Simulation summary

Task: estimate the r2SCAN+rVV10 result for K6AuCl5 (space group C2/m).
Answer: electron mass (at 20° from the normal to the ab plane) 1.1 m_e, electron mass (at 20° from a) 1.6 m_e and electron mass (along b) 1.8 m_e

Q: What does r2SCAN meta-GGA give for Li2PtS2 (space group Immm)?
A: The electron mass (along a) is 0.26 m_e, the electron mass (along c) is 0.50 m_e and the electron mass (along b) is 4.2 m_e.